When Sn substituting for P (site 1 of 2) in Zn3P2 (Ia-3) (1 in 16) is calculated with rSCAN (remark: doubtful: it includes the strain energy of another functional's geometry), the substitution energy E_sub is 1.99 eV.